Computed values

Within r²SCAN, TaW7As8 [Cm] is found to have a ΔEf of -0.05 eV atom⁻¹.
Ti5Al [Cmmm] was studied in vdW-DF2, where its ΔEf equals -0.16 eV atom⁻¹.
Y2NbVSe8 [I-4] was studied in LDA, where its ΔEf equals -0.94 eV atom⁻¹.
Within vdW-DF2, Co6Pd2Ni [C2/m] (remark: doubtful: it includes the strain energy of another functional's geometry) is found to have a ΔEf of 0.16 eV atom⁻¹.
A two-dimensional (2D) nanosheet of TaSnPt2Se8 [Pm] (1 layer) was studied in r²SCAN (remark: doubtful: it includes the strain energy of another functional's geometry), where its ΔEf equals -0.51 eV atom⁻¹.
Within r²SCAN+D3(BJ), a two-dimensional (2D) nanosheet of Mg2Al2Se3Te2 [P-3m1] (1 layer) is found to have a ΔEf of -1.02 eV atom⁻¹.
Ni3Zn3Ga [R-3m] was studied in GGA-PBEsol, where its ΔEf equals -0.26 eV atom⁻¹.
Zn3Al3Ga2 [R-3m] was studied in GGA-PBEsol, where its ΔEf equals 0.03 eV atom⁻¹.
Within PET-OMat-S+D3(BJ) (machine-learned potential), RbPt2S3 [R-3m] is found to have a ΔEf of -0.73 eV atom⁻¹.
Within MACE-MPA-0 (machine-learned potential), Co4Pt3 [I4/mmm] is found to have a ΔEf of -0.05 eV atom⁻¹.
Zn2Si2PAs3 [C2] was studied in r²SCAN (remark: doubtful: it includes the strain energy of another functional's geometry), where its ΔEf equals -0.31 eV atom⁻¹.
MoWFe6Si4 [I4/mmm] was studied in AM05 (remark: doubtful: it includes the strain energy of another functional's geometry), where its ΔEf equals -0.51 eV atom⁻¹.
Y2RuF2 [I4/mmm] was studied in PET-MAD-S 1.6 (machine-learned potential), where its ΔEf equals -2.51 eV atom⁻¹.
Within BEEF-vdW, Ta2Re2W3 [Cm] (remark: doubtful: it includes the strain energy of another functional's geometry) is found to have a ΔEf of -0.12 eV atom⁻¹.
ScAg3Zn2 [P6_3/mmc] was studied in HSE (remark: doubtful: it includes the strain energy of another functional's geometry), where its ΔEf equals -0.15 eV atom⁻¹.
SiSSe [P21/c] was studied in LDA (remark: doubtful: it includes the strain energy of another functional's geometry), where its ΔEf equals -0.55 eV atom⁻¹.
Within vdW-DF3-opt2, a two-dimensional (2D) nanosheet of Sn2Te3 [Pnma] (1 layer) is found to have a ΔEf of -0.05 eV atom⁻¹.
Within HSE, Ti4FeRu3Al8 [P-43m] is found to have a ΔEf of -0.54 eV atom⁻¹.
Mn4PdNi5 [Pmmm] was studied in r²SCAN (remark: doubtful: it relaxed to a cell whose proportions differ from the given one's by over 8%), where its ΔEf equals -0.24 eV atom⁻¹.
ZrPd2Ag [P4/mmm] was studied in SevenNet-0 (machine-learned potential), where its ΔEf equals -0.47 eV atom⁻¹.
RhNi2Pt2 [C2/m] was studied in MACE-MPA-0 (machine-learned potential), where its ΔEf equals -0.04 eV atom⁻¹.
Within r²SCAN-L, Mg2IrZn2 [C2/c] (remark: doubtful: it includes the strain energy of another functional's geometry) is found to have a ΔEf of -0.29 eV atom⁻¹.
Within LDA, dizirconium silicide [I4/mmm] (remark: doubtful: it includes the strain energy of another functional's geometry) is found to have a ΔEf of -0.77 eV atom⁻¹. In experiments on Zr2Si (I4/mcm), the formation enthalpy is -210 kJ/mol (298 K).
Ti3Rh2Pd [P4/mmm] was studied in r²SCAN+SOC (remark: doubtful: it includes the strain energy of another functional's geometry), where its ΔEf equals -0.70 eV atom⁻¹.